DFT results

According to rev-vdW-DF2, trigonal GST-225 (at 1.5 GPa) (remark: doubtful: the gap is so narrow that the bands may be crossed or inverted) has a theoretical smallest direct gap of 0.050 eV. In the lab, Ge2Sb2Te5 (hexagonal, P-3m1) at ambient pressure shows an optical gap of 0.5 eV. At the DFT-HSE06 level, zinc-blende ZnS (F$\bar{4}$3m, cubic) (+0.75% shear strain between [001] and [110]) shows a theoretical smallest direct gap of 3.445 eV. As measured, unstrained ZnS (β, zincblende, F-43m) has a band gap of 3.84 eV.